r²SCAN run on Ca4GeSi in R-3m, (01-15) surface, ending in Ca over Ge, from the bulk band edges finished: ionization energy = 3.5 eV
HSE run on xenotime-type europium arsenate, (100) slab, top layer O, then EuAsO2, from the bulk band edges finished: ionization energy = 9.0 eV
r²SCAN run on grossite (calcium dialuminate), (20-1) slab, top layer Al, then 2 O, from the bulk band edges finished: ionization energy = 7.1 eV
r2SCAN+rVV10 run on ordered ZnTe0.8S0.2 in Imm2, (010) slab, top layer Te, then Zn and ZnS, from the bulk band edges finished: ionization energy = 5.3 eV
r2SCAN+rVV10 run on ordered CdTe0.875Se0.125 in F-43m, (110) slab, top layer a half-occupied layer of Cd4Te4, then Cd4Te3Se, from the bulk band edges finished: ionization energy = 5.7 eV
HSE run on CoIrO6Sr3 in R-3c, (11-20) slab, top layer 2 Sr, then 2 O, from the bulk band edges finished: ionization energy = 3.2 eV
r2SCAN+rVV10 run on sodium tetraiodoaluminate in Pnma, (011) slab, top layer I, then I and I, from the bulk band edges finished: ionization energy = 6.5 eV
r2SCAN+U run on Fe2O9Sr3W in C2/m, (100) slab, top layer O, then O, from the bulk band edges finished: ionization energy = 5.8 eV
HSE run on potassium tetrabromopalladate(II) in P4/mmm, (100) slab, top layer a half-occupied layer of K, then 2 Br, from the bulk band edges finished: ionization energy = 5.5 eV
r²SCAN run on thorium(IV) nitride in R-3m, (10-11) slab, top layer N, then Th, from the bulk band edges finished: ionization energy = 2.7 eV
HSE run on AlCaInS4 in Cmcm, (010) slab, top layer 2 S, then InAl, from the bulk band edges finished: ionization energy = 7.5 eV
HSE run on RbSbO2 in C2/c, (110) surface, ending in Rb over O, from the bulk band edges finished: ionization energy = 3.8 eV